We ran one-shot HSE06 on r2SCAN+rVV10 orbitals and geometries on a free-standing (001) film of 6 cation layers cut from tetragonal (P42/nmc) ZrO2 (indexed on a 3.6 × 3.6 × 5.2 Å cell, with 1 H2O taken up on each face per 26 Å² cell) (remark: not checked against measurements; the film left that phase as it relaxed, and what it became depends on the search) and found that its surface excess energy per unit area relative to the parent crystal and gaseous H2O at 0 K, averaged over both sides is 0.241 J/m^2 and its formation energy relative to monoclinic P21/c bulk and gas-phase H2O at 0 K is 161.4 meV per cation.
We ran LDA on r2SCAN+rVV10 geometries on a slab model of the orthorhombic Pca21 HfO2 (111) surface (free-standing, 4 cation layers) (polar c axis, bare surfaces) (remark: not checked against measurements; includes the effect of the field from its faces' net charge) and found that its surface excess energy per unit area relative to the parent crystal, averaged over both sides is 1.632 J/m^2 and its energy with respect to the bulk monoclinic (P21/c) phase is 620.6 meV per cation.
We ran LDA on r2SCAN+rVV10 geometries on a slab model of the orthorhombic Pca21 Hf0.5Zr0.5O2 (101) surface (free-standing, 6 cation layers) (P_s along c, interleaved Hf and Zr atomic layers, nothing adsorbed) (remark: not checked against measurements; includes the effect of the field from its faces' net charge) and found that its surface excess energy per unit area relative to the parent crystal, averaged over both sides is 2.099 J/m^2 and its energy with respect to the bulk monoclinic (P21/c) phase is 847.0 meV per cation.